First-principles data

## Au8GeAs15 (100) in P1, slab: large
the study of adsorption in BEEF-vdW (on RPBE's structures) results
BEEF-vdW ensemble standard deviation of the COOH adsorption energy: 0.20 eV
BEEF-vdW ensemble standard deviation of the HCOO adsorption energy: 0.24 eV
BEEF-vdW ensemble uncertainty in the adsorption energy difference between COOH and HCOO: 0.10 eV